When ScGaAl2N4 [P1, triclinic] is calculated with r2SCAN+rVV10 (remark: doubtful: it includes the strain energy of another functional's geometry), the energy per atom referenced to the Pm-ordered phase with 46% unlike pairs is -1.864 meV atom⁻¹.

We ran HSE06 on CoPtNi2Si4 [Amm2] (Amm2 order with 50% unlike pairs) and found that its computed band gap Eg is 0.00 eV.